At the rev-vdW-DF2 level, the reaction acac* → CH3C(O)CC(CH3)O* + H* on Mo(110) (acac: acetylacetonate) (remark: this method missed its lab check) shows an activation barrier from the adsorbed reactant of 0.48 eV. At the r2SCAN+rVV10//rev-vdW-DF2 level, CNC(CH2)NC* → CH2CNC* + CN* on Ru(0001) precovered with 9.8 O atoms/nm² (slab area 1.02 × 10⁻¹⁴ cm² per cell) (remark: the same calculation in rev-vdW-DF2 missed its lab check on clean surfaces' barriers) shows an activation barrier from the adsorbed reactant of 1.28 eV, a reverse activation barrier from the separately adsorbed products of 0.50 eV and an energy of the transition state less that on the clean surface, both relative to the gas of 2.02 eV.